Relaxed structures from a DFT study of these cases:
- C on Si's site with added H near the interface of SiO2 on 4H-SiC(11-20)
- C on Si's site near the interface of SiO2 on 4H-SiC(11-20)

They can include metastable forms and reference structures, such as a clean host or a free molecule. Learned potentials proposed many of the starting structures, and made any amorphous part.

A periodic cell (C81H5O57Si105, net moment 1 μB), relaxed in r2SCAN:
248
Lattice="10.6618 0 0 0 10.0772 0 0.455 0.5969 26.1351" pbc="T T T"
C 8.098 2.114 0.516
Si 2.798 0.159 0.622
C 2.817 2.083 0.585
C 4.545 7.08 0.65
C 6.409 9.521 0.607
Si 8.112 0.211 0.708
Si 4.567 5.19 0.717
C 10.043 7.222 0.731
Si 6.338 7.625 0.659
Si 1.013 2.636 0.769
Si 6.323 2.724 0.768
C 0.928 4.532 0.778
C 6.332 4.596 0.813
Si 9.916 5.352 0.782
C 1.08 9.515 0.752
Si 1.17 7.67 0.882
Si 9.016 2.73 2.137
Si 5.442 0.149 2.16
Si 0.121 0.171 2.224
Si 3.692 2.67 2.189
C 3.68 4.554 2.239
C 7.263 7.109 2.217
Si 3.713 7.715 2.248
Si 9.04 7.772 2.23
C 3.668 9.618 2.193
C 9.007 9.659 2.223
C 5.458 2.038 2.258
C 0.115 2.055 2.261
C 9.022 4.621 2.265
Si 1.906 5.163 2.289
Si 7.243 5.224 2.309
C 1.975 7.033 2.367
C 2.791 2.059 3.746
C 8.13 2.088 3.721
C 6.351 9.616 3.724
Si 2.796 0.165 3.751
Si 8.122 0.194 3.759
Si 1.008 2.679 3.799
Si 6.347 2.681 3.787
C 1.012 4.561 3.819
C 6.345 4.572 3.815
Si 4.573 5.2 3.785
Si 9.905 5.213 3.806
C 4.604 7.099 3.773
C 9.908 7.115 3.78
Si 1.03 7.72 3.823
Si 6.372 7.733 3.763
C 1.022 9.61 3.763
Si 0.13 0.165 5.312
Si 5.46 0.166 5.293
C 0.127 2.057 5.333
C 5.462 2.059 5.324
Si 3.683 2.682 5.304
Si 9.014 2.691 5.297
C 3.684 4.572 5.322
C 9.014 4.579 5.333
Si 1.909 5.202 5.342
Si 7.237 5.207 5.34
C 1.915 7.097 5.348
C 7.245 7.104 5.309
Si 3.693 7.724 5.31
Si 9.017 7.734 5.317
C 3.684 9.612 5.297
C 9.01 9.624 5.3
Si 2.8 0.167 6.848
Si 8.124 0.165 6.844
C 8.124 2.062 6.845
C 4.577 7.1 6.846
Si 6.354 7.729 6.844
C 6.348 9.615 6.838
C 2.796 2.061 6.854
Si 1.017 2.684 6.873
Si 6.346 2.683 6.868
C 1.021 4.572 6.877
C 6.349 4.573 6.877
Si 4.574 5.205 6.861
Si 9.907 5.208 6.863
C 9.908 7.103 6.853
Si 1.022 7.726 6.869
C 1.018 9.614 6.856
C 5.459 2.06 8.416
C 10.791 2.062 8.422
Si 3.681 2.679 8.403
Si 9.013 2.685 8.393
C 3.687 4.569 8.404
C 9.019 4.574 8.396
Si 1.913 5.204 8.408
Si 7.242 5.206 8.408
C 1.912 7.099 8.402
C 7.242 7.101 8.381
Si 3.687 7.728 8.383
Si 9.017 7.728 8.384
C 3.683 9.614 8.392
C 9.011 9.615 8.388
Si 5.457 10.243 8.385
Si 10.789 10.246 8.403
C 8.122 2.059 9.938
Si 4.581 5.198 9.935
Si 9.916 5.205 9.92
C 4.584 7.093 9.907
C 9.918 7.099 9.92
Si 1.029 7.729 9.931
Si 6.357 7.729 9.907
C 1.013 9.616 9.943
C 6.339 9.62 9.937
Si 2.79 10.229 9.939
Si 8.124 10.243 9.925
C 2.793 2.05 9.952
Si 1.018 2.682 9.969
Si 6.344 2.681 9.963
C 1.031 4.571 9.953
C 6.355 4.567 9.959
C 9.029 4.563 11.449
C 7.279 7.09 11.418
Si 3.685 7.725 11.413
Si 9.041 7.738 11.449
C 5.455 2.076 11.537
C 10.788 2.072 11.543
Si 3.673 2.664 11.496
Si 9.009 2.675 11.473
C 3.697 4.549 11.487
Si 1.915 5.205 11.489
Si 7.267 5.205 11.47
C 1.918 7.098 11.471
C 3.668 9.607 11.5
C 9.011 9.618 11.463
Si 5.441 10.244 11.499
Si 10.785 10.255 11.477
C 4.639 7.032 12.886
Si 6.395 7.686 12.924
C 8.075 2.017 13.003
C 2.777 2.051 13.048
Si 4.613 5.17 12.992
Si 9.885 5.225 12.966
C 9.946 7.103 12.992
Si 1.053 7.749 13.003
C 0.995 9.625 13.032
C 6.329 9.562 13.003
Si 8.084 10.19 12.998
Si 1.021 2.712 13.108
Si 6.343 2.695 13.103
C 1.031 4.606 13.055
C 6.458 4.639 13.122
Si 2.784 10.235 13.061
Si 8.906 2.763 14.436
C 7.254 5.293 14.374
C 7.265 6.918 14.434
Si 3.802 7.633 14.35
C 8.797 4.677 14.45
C 2.036 7.185 14.545
Si 8.994 7.645 14.495
C 8.959 9.505 14.499
Si 10.668 10.205 14.522
C 5.424 1.964 14.648
C 10.653 2.053 14.612
Si 3.651 2.645 14.577
C 3.698 4.572 14.606
Si 1.897 5.318 14.576
C 3.731 9.451 14.555
Si 5.457 10.138 14.559
H 8.48 9.887 15.406
O 6.516 4.924 15.586
O 4.804 6.922 15.722
H 2.95 2.197 15.798
O 0.808 5.025 15.755
O 6.177 9.248 15.794
Si 4.901 5.128 15.88
Si 9.864 5.317 15.898
O 9.64 6.936 15.873
Si 6.401 7.646 15.941
O 3.145 9.307 15.937
O 0.613 9.501 15.871
O 8.396 2.34 15.979
O 0.286 2.397 16.033
O 5.689 2.449 16.006
Si 1.765 8.37 15.991
H 6.652 2.499 16.148
Si 9.642 2.798 16.966
O 9.512 4.416 17.214
O 4.529 4.869 17.405
O 6.973 7.326 17.424
O 1.59 7.533 17.354
O 9.622 2.057 18.36
Si 4.599 4.364 18.942
Si 1.688 7.787 18.947
Si 7.167 8.045 18.897
O 8.581 8.847 18.943
O 5.839 8.951 19.053
O 3.9 2.94 19.151
O 3.242 8.147 19.18
O 0.58 8.899 19.332
O 6.15 4.278 19.357
O 3.9 0.455 19.553
O 1.419 6.465 19.846
Si 4.416 9.048 19.809
Si 9.317 2.099 19.945
O 3.821 5.418 19.871
Si 9.794 9.185 19.993
Si 3.344 1.808 20.154
O 1.734 1.935 20.212
O 7.772 2.436 20.219
O 7.21 7.051 20.154
O 9.669 0.635 20.469
O 10.214 3.184 20.727
Si 6.892 3.697 20.679
Si 2.512 5.704 20.781
Si 1.046 2.942 21.284
O 1.84 4.351 21.329
O 7.768 4.867 21.339
O 9.686 8.373 21.373
O 4.594 8.648 21.365
Si 7.186 6.343 21.613
O 3.749 1.87 21.715
O 5.822 3.297 21.791
O 3.029 6.613 22.021
O 5.662 6.37 22.164
Si 4.416 7.387 22.373
Si 4.996 2.231 22.659
O 1.051 2.298 22.776
O 8.109 6.995 22.762
Si 8.977 8.354 22.824
O 5.885 0.933 22.962
O 7.974 9.58 23.114
Si 7.173 0.664 23.912
O 8.06 2.026 23.918
O 4.408 7.927 23.889
O 4.503 2.884 24.034
O 10.036 3.748 24.024
O 10.136 8.295 23.954
Si 0.861 3.128 24.157
O 2.216 4.032 24.337
O 7.591 4.56 24.43
Si 8.639 3.297 24.743
Si 3.627 3.668 25.127
Si 3.96 8.358 25.375
Si 10.299 8.982 25.404
O 6.464 10.464 25.368
O 4.318 5.094 25.525
Si 7.767 5.79 25.506
O 7.45 7.415 25.464
O 0.965 9.956 25.523
O 3.866 9.995 25.478
O 9.142 10.114 25.517
O 0.76 2.453 25.629
H 6.007 2.884 25.738
O 9.379 5.639 25.674
O 2.472 7.745 25.694
H 1.911 5.527 26.044

A periodic cell (C81H5O57Si105, net moment 1 μB), relaxed in r2SCAN:
248
Lattice="10.6618 0 0 0 10.0772 0 0.455 0.5969 26.1351" pbc="T T T"
C 8.098 2.119 0.519
Si 2.799 0.163 0.619
C 2.819 2.087 0.584
C 6.412 9.524 0.616
Si 8.113 0.217 0.711
Si 4.568 5.195 0.718
C 4.546 7.085 0.654
C 10.043 7.228 0.735
Si 6.338 7.629 0.662
Si 1.014 2.641 0.766
Si 6.325 2.73 0.768
C 0.928 4.537 0.778
C 6.333 4.602 0.814
Si 9.916 5.358 0.781
C 1.08 9.52 0.754
Si 1.17 7.675 0.883
Si 9.015 2.735 2.134
Si 0.12 0.177 2.223
Si 5.442 0.156 2.163
Si 3.692 2.675 2.186
C 3.68 4.559 2.239
C 7.263 7.114 2.222
Si 3.713 7.719 2.247
Si 9.04 7.777 2.231
C 3.668 9.623 2.195
C 9.007 9.664 2.227
C 5.456 2.044 2.259
C 0.114 2.062 2.259
C 9.021 4.627 2.265
Si 1.906 5.169 2.288
Si 7.243 5.229 2.308
C 1.976 7.039 2.368
Si 2.794 0.173 3.749
C 2.789 2.066 3.742
C 8.127 2.094 3.719
C 6.35 9.622 3.727
Si 8.121 0.2 3.758
Si 1.006 2.686 3.794
Si 6.345 2.688 3.786
C 1.011 4.567 3.818
C 6.343 4.578 3.816
Si 4.571 5.205 3.784
Si 9.903 5.218 3.805
C 4.604 7.105 3.775
C 9.908 7.121 3.782
Si 1.029 7.725 3.822
Si 6.372 7.738 3.766
C 1.021 9.615 3.764
Si 0.126 0.173 5.31
Si 5.457 0.172 5.29
C 0.122 2.064 5.326
C 5.457 2.066 5.322
Si 3.678 2.688 5.298
Si 9.01 2.698 5.292
C 3.681 4.579 5.322
C 9.011 4.585 5.331
Si 1.906 5.207 5.341
Si 7.235 5.213 5.341
C 1.914 7.104 5.348
C 7.245 7.11 5.312
Si 3.692 7.729 5.311
Si 9.016 7.739 5.316
C 3.681 9.618 5.296
C 9.006 9.63 5.3
Si 2.791 0.172 6.843
Si 8.12 0.176 6.842
C 2.79 2.067 6.842
C 8.119 2.07 6.836
C 4.575 7.105 6.846
Si 6.35 7.733 6.846
C 6.342 9.622 6.839
Si 1.011 2.69 6.866
Si 6.342 2.691 6.867
C 1.016 4.579 6.875
C 6.346 4.58 6.876
Si 4.571 5.21 6.862
Si 9.902 5.213 6.863
C 9.905 7.11 6.853
Si 1.02 7.731 6.871
C 1.013 9.62 6.853
C 5.453 2.07 8.413
C 10.783 2.068 8.409
Si 3.676 2.689 8.389
Si 9.004 2.692 8.384
C 3.683 4.578 8.402
C 9.012 4.58 8.394
Si 1.908 5.21 8.41
Si 7.235 5.211 8.411
C 1.91 7.106 8.403
C 7.238 7.109 8.384
Si 3.685 7.729 8.382
Si 9.014 7.731 8.388
C 3.675 9.618 8.386
C 9.005 9.62 8.382
Si 5.451 10.253 8.389
Si 10.783 10.251 8.395
C 2.787 2.062 9.923
C 8.11 2.065 9.918
Si 4.571 5.207 9.944
Si 9.911 5.207 9.924
C 4.576 7.103 9.91
C 9.912 7.101 9.919
Si 1.02 7.73 9.936
Si 6.351 7.736 9.917
C 1.005 9.621 9.937
C 6.33 9.628 9.935
Si 2.783 10.247 9.931
Si 8.112 10.248 9.92
Si 1.012 2.69 9.956
Si 6.335 2.69 9.97
C 1.026 4.577 9.95
C 6.345 4.578 9.96
Si 9.002 2.678 11.45
C 9.021 4.57 11.445
C 7.269 7.11 11.43
Si 3.682 7.719 11.437
C 9 9.61 11.449
C 5.443 2.09 11.545
C 10.771 2.076 11.508
Si 3.66 2.681 11.47
C 3.693 4.564 11.492
Si 1.909 5.21 11.498
Si 7.258 5.222 11.478
C 1.909 7.106 11.47
Si 9.039 7.732 11.454
C 3.663 9.611 11.477
Si 5.432 10.26 11.491
Si 10.772 10.256 11.479
C 8.097 1.996 12.941
C 4.616 7.04 12.906
Si 6.361 7.692 12.95
C 2.712 2.036 12.951
Si 4.6 5.173 13.034
Si 9.879 5.223 12.978
C 9.932 7.103 13
Si 1.045 7.742 13.021
C 0.973 9.621 13.028
C 6.294 9.595 13.013
Si 2.746 10.232 13.02
Si 8.068 10.199 12.977
Si 0.974 2.72 13.08
Si 6.39 2.732 13.137
C 1.029 4.615 13.062
C 6.45 4.673 13.114
C 8.788 4.684 14.448
C 7.244 5.317 14.382
Si 3.83 7.658 14.417
Si 3.531 2.602 14.48
Si 8.817 2.754 14.466
C 7.237 6.939 14.451
C 2.041 7.201 14.547
Si 8.967 7.645 14.514
C 3.708 9.506 14.517
C 8.932 9.504 14.469
Si 10.633 10.216 14.519
C 10.624 2.065 14.588
C 3.7 4.503 14.606
Si 1.923 5.322 14.61
Si 5.46 10.161 14.624
C 5.322 2.004 14.688
H 6.991 3.005 14.683
H 8.439 9.891 15.368
O 6.542 4.947 15.587
H 2.805 2.095 15.66
O 4.732 7.175 15.735
O 0.808 5.043 15.764
O 6.229 9.312 15.813
O 3.046 9.455 15.841
Si 5.045 4.334 15.926
Si 9.857 5.312 15.902
O 9.626 6.932 15.879
O 0.536 9.485 15.87
O 8.438 2.258 16.022
O 0.31 2.415 15.991
O 5.351 2.681 15.986
Si 6.296 7.658 15.958
Si 1.745 8.408 15.97
Si 9.674 2.775 16.961
O 9.517 4.396 17.207
O 1.622 7.593 17.349
O 4.579 4.759 17.401
O 6.942 7.35 17.424
O 9.725 2.058 18.371
Si 1.705 7.801 18.946
Si 7.169 8.044 18.892
O 8.594 8.833 18.946
Si 4.622 4.347 18.958
O 5.858 8.973 19.088
O 3.951 2.916 19.211
O 3.262 8.127 19.211
O 0.597 8.91 19.348
O 6.166 4.311 19.398
O 3.878 10.512 19.576
O 3.811 5.413 19.843
O 1.417 6.468 19.828
Si 4.429 9.041 19.829
Si 9.345 2.1 19.936
Si 9.801 9.184 19.994
Si 3.351 1.793 20.186
O 1.743 1.943 20.226
O 7.799 2.449 20.185
O 7.218 7.048 20.156
O 9.666 0.632 20.477
O 10.218 3.185 20.749
Si 6.919 3.693 20.688
Si 2.513 5.709 20.761
Si 1.054 2.953 21.289
O 1.843 4.363 21.334
O 7.785 4.861 21.369
O 9.695 8.372 21.378
O 4.612 8.65 21.388
Si 7.192 6.339 21.61
O 3.748 1.848 21.75
O 5.853 3.259 21.795
O 3.035 6.612 22.006
O 5.667 6.357 22.168
Si 4.423 7.376 22.372
Si 5.008 2.219 22.669
O 1.06 2.305 22.784
O 8.106 6.998 22.768
Si 8.982 8.352 22.822
O 5.883 0.916 22.988
O 7.985 9.58 23.128
Si 7.179 0.659 23.921
O 8.061 2.026 23.927
O 4.408 7.908 23.896
O 4.519 2.894 24.04
O 10.038 3.754 24.031
O 10.138 8.292 23.959
Si 0.864 3.134 24.157
O 2.219 4.039 24.344
O 7.59 4.561 24.435
Si 8.64 3.3 24.741
Si 3.632 3.674 25.123
Si 3.961 8.356 25.372
Si 10.3 8.985 25.403
O 6.468 10.467 25.381
O 4.318 5.099 25.53
Si 7.767 5.796 25.504
O 7.45 7.421 25.469
O 0.966 9.96 25.526
O 3.867 9.995 25.48
O 9.145 10.118 25.524
O 0.761 2.456 25.63
H 6.007 2.885 25.742
O 9.379 5.647 25.675
O 2.472 7.748 25.699
H 1.91 5.533 26.044

A periodic cell (C81H5O57Si105, charge +1), relaxed in r2SCAN:
248
Lattice="10.6618 0 0 0 10.0772 0 0.455 0.5969 26.1351" pbc="T T T"
C 8.102 2.13 0.515
Si 2.8 0.177 0.617
C 2.816 2.099 0.587
C 6.416 9.536 0.61
Si 8.116 0.23 0.704
Si 4.57 5.206 0.709
C 4.549 7.096 0.651
C 10.047 7.24 0.732
Si 6.341 7.641 0.656
Si 1.013 2.651 0.758
Si 6.328 2.742 0.759
C 0.931 4.548 0.772
C 6.336 4.614 0.808
Si 9.92 5.371 0.772
C 1.084 9.532 0.754
Si 1.173 7.688 0.879
Si 9.018 2.747 2.125
Si 0.122 0.19 2.218
Si 5.445 0.168 2.155
Si 3.694 2.688 2.179
C 3.683 4.571 2.235
C 7.266 7.126 2.219
Si 3.716 7.731 2.241
Si 9.043 7.789 2.224
C 3.672 9.635 2.194
C 9.01 9.676 2.224
C 0.116 2.074 2.256
C 5.459 2.057 2.253
C 9.025 4.639 2.26
Si 1.909 5.181 2.279
Si 7.246 5.242 2.298
C 1.98 7.051 2.367
Si 2.799 0.185 3.744
C 2.793 2.077 3.741
C 8.132 2.106 3.716
C 6.354 9.634 3.726
Si 8.125 0.213 3.751
Si 1.011 2.698 3.786
Si 6.349 2.7 3.774
C 1.015 4.579 3.814
C 6.347 4.59 3.81
Si 4.575 5.217 3.775
Si 9.908 5.231 3.795
C 4.608 7.117 3.774
C 9.912 7.133 3.779
Si 1.033 7.737 3.816
Si 6.376 7.75 3.758
C 1.025 9.627 3.763
Si 0.132 0.185 5.304
Si 5.462 0.184 5.282
C 0.128 2.076 5.325
C 5.462 2.077 5.316
Si 3.683 2.7 5.289
Si 9.017 2.711 5.28
C 3.687 4.59 5.319
C 9.017 4.598 5.326
Si 1.912 5.22 5.331
Si 7.241 5.226 5.327
C 1.919 7.116 5.347
C 7.25 7.123 5.311
Si 3.696 7.741 5.304
Si 9.021 7.751 5.308
C 3.686 9.63 5.297
C 9.011 9.642 5.3
Si 2.797 0.183 6.838
Si 8.127 0.188 6.836
C 2.797 2.078 6.841
C 8.127 2.083 6.834
Si 6.351 2.704 6.844
C 4.581 7.117 6.847
Si 6.355 7.745 6.838
C 6.349 9.634 6.841
Si 1.019 2.702 6.857
C 1.023 4.591 6.873
C 6.353 4.593 6.869
Si 4.577 5.223 6.851
Si 9.91 5.227 6.85
C 9.911 7.123 6.853
Si 1.026 7.743 6.865
C 1.019 9.632 6.855
C 5.457 2.078 8.395
C 10.793 2.08 8.411
Si 3.679 2.701 8.378
Si 9.019 2.706 8.369
C 3.691 4.589 8.4
C 9.022 4.595 8.389
Si 1.916 5.222 8.401
Si 7.247 5.23 8.389
C 1.916 7.117 8.405
C 7.245 7.124 8.386
Si 3.69 7.739 8.377
Si 9.023 7.746 8.382
C 3.682 9.629 8.391
C 9.012 9.634 8.386
Si 5.457 10.259 8.384
Si 10.791 10.262 8.392
C 2.796 2.07 9.924
C 8.124 2.078 9.917
Si 1.022 2.701 9.949
Si 6.355 2.709 9.905
C 6.357 4.594 9.948
Si 4.577 5.22 9.934
Si 9.926 5.226 9.908
C 4.584 7.113 9.914
C 9.918 7.119 9.922
Si 1.029 7.741 9.934
Si 6.356 7.75 9.912
C 1.011 9.632 9.945
C 6.338 9.641 9.946
Si 2.79 10.253 9.931
Si 8.123 10.258 9.919
C 1.037 4.588 9.95
Si 9.036 2.704 11.426
C 9.036 4.59 11.436
Si 7.284 5.262 11.439
C 7.273 7.138 11.442
Si 3.692 7.721 11.44
C 5.442 2.093 11.498
C 10.789 2.083 11.522
Si 3.651 2.695 11.461
C 3.705 4.57 11.494
Si 1.918 5.219 11.495
C 1.919 7.113 11.475
Si 9.05 7.751 11.457
C 3.673 9.617 11.488
C 9 9.634 11.466
Si 5.441 10.247 11.5
Si 10.784 10.26 11.487
Si 6.482 2.842 12.801
C 4.623 7.039 12.916
C 2.75 2.031 12.963
C 8.094 2.039 12.964
Si 4.599 5.176 13.04
Si 9.9 5.24 12.969
C 9.941 7.114 13.002
Si 1.057 7.741 13.027
Si 6.366 7.693 12.977
C 0.987 9.622 13.038
Si 2.764 10.221 13.038
Si 8.066 10.207 12.998
Si 1.004 2.72 13.092
C 1.046 4.614 13.064
C 6.465 4.676 13.091
C 6.286 9.626 13.063
H 6.217 2.238 14.423
Si 8.906 2.777 14.436
C 8.816 4.679 14.429
C 7.267 5.271 14.377
Si 3.83 7.63 14.437
Si 3.53 2.602 14.508
C 7.244 6.902 14.467
Si 8.972 7.637 14.521
C 8.934 9.508 14.482
Si 10.647 10.199 14.53
C 10.646 2.047 14.6
C 3.728 4.489 14.626
Si 1.927 5.311 14.623
C 2.042 7.183 14.558
C 3.703 9.476 14.552
Si 5.441 10.093 14.726
C 5.267 1.933 14.982
H 8.45 9.886 15.39
O 6.565 4.83 15.549
H 2.763 2.11 15.667
O 4.741 7.118 15.74
O 0.812 5.008 15.771
O 8.353 2.327 15.929
Si 9.866 5.306 15.907
O 9.645 6.926 15.875
O 6.245 9.235 15.866
O 3.041 9.422 15.872
O 0.537 9.461 15.876
O 10.903 2.392 16.023
Si 5.05 4.338 15.984
Si 6.307 7.583 15.996
Si 1.738 8.375 15.996
O 5.307 2.667 16.183
Si 9.57 2.775 16.952
O 9.474 4.397 17.198
O 4.608 4.822 17.44
O 6.955 7.258 17.447
O 1.607 7.545 17.358
O 9.542 2.034 18.342
Si 7.168 7.995 18.909
O 8.586 8.797 18.937
Si 4.636 4.363 18.996
Si 1.699 7.787 18.958
O 5.852 8.919 19.058
O 3.932 2.942 19.213
O 3.245 8.16 19.19
O 0.58 8.89 19.329
O 6.183 4.288 19.421
O 3.946 0.455 19.571
O 1.43 6.461 19.848
Si 4.435 9.037 19.821
Si 9.301 2.078 19.942
O 3.837 5.437 19.877
Si 9.79 9.161 19.987
Si 3.364 1.792 20.184
O 1.752 1.91 20.214
O 7.22 7.024 20.185
O 7.771 2.413 20.281
O 9.667 0.614 20.451
O 10.228 3.167 20.684
Si 6.909 3.686 20.739
Si 2.521 5.7 20.786
Si 1.052 2.932 21.264
O 1.849 4.339 21.314
O 7.788 4.849 21.406
O 9.687 8.359 21.375
O 4.61 8.63 21.374
Si 7.196 6.328 21.647
O 3.741 1.844 21.752
O 5.813 3.294 21.829
O 3.033 6.6 22.035
O 5.67 6.353 22.197
Si 4.423 7.372 22.382
Si 4.994 2.215 22.682
O 1.04 2.305 22.767
O 8.114 6.997 22.793
Si 8.987 8.354 22.826
O 5.888 0.919 22.976
O 7.991 9.586 23.124
Si 7.183 0.666 23.913
O 8.062 2.034 23.922
O 4.412 7.929 23.895
O 10.037 3.765 24.023
O 10.15 8.305 23.956
O 4.505 2.866 24.062
Si 0.861 3.138 24.143
O 2.218 4.04 24.331
O 7.589 4.57 24.432
Si 8.641 3.31 24.732
Si 3.626 3.679 25.123
Si 3.963 8.372 25.37
Si 10.307 8.998 25.399
O 6.471 10.476 25.375
O 4.318 5.105 25.524
Si 7.771 5.808 25.495
O 7.455 7.434 25.468
O 0.972 9.973 25.526
O 3.871 10.01 25.481
O 9.15 10.129 25.521
O 0.76 2.467 25.623
H 6.009 2.893 25.736
O 9.382 5.659 25.669
O 2.476 7.759 25.698
H 1.912 5.542 26.036

A periodic cell (C81H5O57Si105, charge -1), relaxed in r2SCAN:
248
Lattice="10.6618 0 0 0 10.0772 0 0.455 0.5969 26.1351" pbc="T T T"
C 8.1 2.113 0.518
Si 2.801 0.157 0.619
C 2.824 2.082 0.581
C 6.415 9.518 0.619
Si 8.115 0.211 0.713
Si 4.57 5.192 0.723
C 4.548 7.08 0.653
C 10.045 7.223 0.733
Si 6.341 7.623 0.665
Si 1.02 2.637 0.77
Si 6.326 2.725 0.769
C 0.93 4.533 0.781
C 6.336 4.597 0.814
Si 9.918 5.352 0.785
C 1.082 9.515 0.753
Si 1.172 7.67 0.883
Si 9.016 2.729 2.137
Si 0.121 0.172 2.225
Si 5.443 0.15 2.166
Si 3.694 2.67 2.188
C 3.681 4.554 2.24
C 7.265 7.107 2.222
Si 3.714 7.714 2.25
Si 9.042 7.771 2.233
C 3.669 9.618 2.193
C 9.009 9.658 2.226
C 5.458 2.039 2.257
C 0.116 2.056 2.259
C 9.022 4.621 2.266
Si 1.907 5.164 2.292
Si 7.244 5.223 2.312
C 1.977 7.034 2.367
C 2.789 2.06 3.739
C 8.127 2.088 3.715
C 6.35 9.616 3.726
Si 2.795 0.168 3.752
Si 8.121 0.195 3.76
Si 1.006 2.68 3.798
Si 6.345 2.682 3.789
C 1.011 4.562 3.818
C 6.343 4.572 3.815
Si 4.571 5.199 3.789
Si 9.903 5.212 3.81
C 4.604 7.1 3.774
C 9.909 7.115 3.78
Si 1.03 7.719 3.825
Si 6.372 7.732 3.769
C 1.021 9.609 3.762
Si 0.125 0.167 5.313
Si 5.456 0.167 5.294
C 0.121 2.058 5.323
C 5.456 2.06 5.318
Si 3.677 2.682 5.302
Si 9.008 2.692 5.295
C 3.68 4.573 5.321
C 9.011 4.579 5.33
Si 1.905 5.202 5.347
Si 7.234 5.207 5.347
C 1.913 7.098 5.346
C 7.244 7.104 5.31
Si 3.691 7.723 5.315
Si 9.016 7.733 5.319
C 3.68 9.613 5.293
C 9.005 9.624 5.296
Si 2.789 0.167 6.847
Si 8.118 0.171 6.844
C 2.787 2.062 6.839
C 8.117 2.065 6.829
C 4.574 7.1 6.844
C 1.011 9.614 6.849
C 6.34 9.616 6.835
Si 1.009 2.684 6.871
Si 6.339 2.684 6.872
C 1.013 4.573 6.874
C 6.344 4.575 6.876
Si 4.569 5.204 6.869
Si 9.899 5.207 6.87
C 9.903 7.104 6.851
Si 1.018 7.725 6.875
Si 6.349 7.727 6.851
C 5.45 2.065 8.407
C 10.779 2.063 8.403
Si 3.674 2.683 8.396
Si 8.998 2.686 8.388
C 3.68 4.573 8.4
C 9.009 4.574 8.393
Si 1.905 5.204 8.417
Si 7.231 5.204 8.421
C 1.907 7.1 8.4
C 7.235 7.102 8.381
Si 3.682 7.724 8.386
Si 9.011 7.725 8.392
C 3.672 9.613 8.382
C 9.002 9.614 8.376
Si 5.448 10.25 8.393
Si 10.779 10.247 8.398
C 2.783 2.059 9.921
C 8.104 2.06 9.906
C 1.022 4.572 9.95
Si 9.904 5.198 9.934
C 4.572 7.098 9.907
C 9.909 7.092 9.914
Si 1.015 7.725 9.939
Si 6.347 7.732 9.92
C 1 9.616 9.932
C 6.326 9.622 9.929
Si 2.778 10.245 9.933
Si 8.106 10.245 9.92
Si 1.009 2.684 9.961
Si 6.325 2.68 9.988
C 6.341 4.573 9.963
Si 4.568 5.2 9.952
C 9.014 4.562 11.449
C 7.264 7.103 11.424
Si 3.678 7.718 11.439
C 8.994 9.598 11.437
C 5.446 2.093 11.547
C 10.763 2.072 11.494
Si 3.669 2.672 11.481
Si 8.99 2.663 11.459
C 3.688 4.56 11.491
Si 1.904 5.203 11.505
Si 7.25 5.21 11.496
C 1.905 7.102 11.467
Si 9.033 7.727 11.453
C 3.657 9.609 11.47
Si 5.428 10.275 11.49
Si 10.762 10.254 11.479
C 2.69 2.036 12.948
C 8.109 1.976 12.919
C 4.611 7.035 12.9
Si 6.355 7.699 12.941
Si 4.602 5.165 13.037
Si 9.867 5.219 12.993
C 9.927 7.103 12.992
Si 1.035 7.744 13.018
C 0.96 9.622 13.025
C 6.286 9.592 13.001
Si 2.731 10.234 13.013
Si 8.062 10.205 12.965
Si 0.944 2.712 13.086
C 1.019 4.612 13.062
C 6.447 4.677 13.133
Si 6.428 2.729 13.245
C 7.239 5.352 14.395
C 7.237 6.965 14.439
Si 3.817 7.657 14.405
Si 3.518 2.587 14.485
Si 8.685 2.768 14.522
C 8.79 4.708 14.464
C 2.03 7.199 14.539
Si 8.966 7.655 14.509
C 3.695 9.495 14.495
C 8.925 9.507 14.459
Si 10.616 10.24 14.521
C 5.283 1.996 14.634
C 10.586 2.077 14.587
C 3.694 4.499 14.601
Si 1.922 5.318 14.606
Si 5.434 10.171 14.604
H 7.151 3.088 14.696
H 8.424 9.899 15.351
O 6.521 5.046 15.612
H 2.773 2.12 15.667
O 4.717 7.191 15.73
O 0.813 5.065 15.77
O 6.206 9.326 15.802
O 3.034 9.458 15.827
O 5.403 2.696 15.94
Si 5.065 4.326 15.902
Si 9.857 5.323 15.9
O 9.623 6.949 15.883
Si 6.283 7.67 15.937
O 0.523 9.488 15.867
O 0.356 2.441 15.971
Si 1.734 8.415 15.952
O 8.495 2.214 16.118
Si 9.745 2.786 16.964
O 9.548 4.409 17.219
O 1.62 7.608 17.345
O 4.576 4.747 17.383
O 6.926 7.378 17.418
O 9.877 2.104 18.399
Si 4.616 4.346 18.933
Si 1.704 7.807 18.936
Si 7.163 8.065 18.876
O 8.594 8.844 18.945
O 5.859 9.001 19.098
O 3.966 2.905 19.2
O 3.265 8.115 19.219
O 6.153 4.333 19.401
O 0.603 8.92 19.356
O 3.845 10.503 19.594
O 3.792 5.396 19.831
O 1.409 6.477 19.828
Si 4.425 9.042 19.829
Si 9.384 2.12 19.923
Si 9.802 9.199 19.987
O 7.83 2.484 20.112
O 7.208 7.069 20.147
Si 3.351 1.803 20.182
O 1.746 1.965 20.238
O 9.656 0.644 20.476
Si 6.94 3.702 20.657
O 10.213 3.185 20.811
Si 2.507 5.714 20.753
Si 1.06 2.963 21.311
O 7.796 4.876 21.346
O 1.835 4.38 21.356
O 9.695 8.386 21.375
O 4.617 8.653 21.391
Si 7.193 6.348 21.591
O 3.764 1.878 21.743
O 5.914 3.234 21.791
O 3.039 6.615 21.998
O 5.669 6.354 22.161
Si 4.426 7.375 22.366
Si 5.027 2.229 22.662
O 1.086 2.299 22.8
O 8.103 7.003 22.757
Si 8.981 8.355 22.815
O 5.873 0.91 23.001
O 7.982 9.58 23.13
Si 7.176 0.656 23.925
O 8.059 2.022 23.929
O 4.41 7.9 23.895
O 4.533 2.919 24.026
O 10.043 3.744 24.033
O 10.134 8.29 23.957
Si 0.871 3.131 24.166
O 2.222 4.041 24.353
O 7.596 4.558 24.434
Si 8.643 3.295 24.743
Si 3.64 3.674 25.123
Si 3.963 8.35 25.371
Si 10.3 8.979 25.403
O 6.468 10.463 25.386
O 4.321 5.1 25.532
Si 7.771 5.79 25.506
O 7.453 7.415 25.47
O 0.966 9.955 25.524
O 3.867 9.989 25.477
O 9.145 10.114 25.524
O 0.765 2.451 25.636
H 6.011 2.884 25.74
O 9.383 5.642 25.676
O 2.473 7.742 25.697
H 1.912 5.528 26.047
